[OrbMol (a learned potential, on PBE0 structures)] SiHCl insertion step at the H3C–SnH3 bond: E(TS) − E(separated reactants) for insertion = 31.46 kJ/mol, Δ_rE = -221.17 kJ/mol, singlet-triplet energy difference of the attacking reactant = 157.89 kJ/mol
[PET-MAD (a learned potential)] atomic oxygen on the W monolayer supported on Ta(110) at a strain of +2%: O chemisorption energy at 1/4 ML = -5.44 eV, oxygen adsorption energy for the coverage step from 1/4 to 1/2 ML = -5.15 eV, differential E_ad of O (θ from 1/2 to 1 ML) = -4.36 eV, out-of-plane O vibration frequency at 1/4 monolayer = 441 cm⁻¹
[OrbMol (a learned potential, on PBE0 structures)] CClBr insertion step at the H3Si–SiH3 bond: E(TS) − E(separated reactants) for insertion = 9.37 kJ/mol, Δ_rE = -325.21 kJ/mol, singlet-triplet energy difference of the attacking reactant = 76.16 kJ/mol
[CCSD(T) at the basis limit] Ga(PH2) insertion step at the H3Si–GeH3 bond: E(TS) − E(separated reactants) for insertion = 83.91 kJ/mol, Δ_rE = -82.73 kJ/mol, singlet-triplet energy difference of the attacking reactant = 199.41 kJ/mol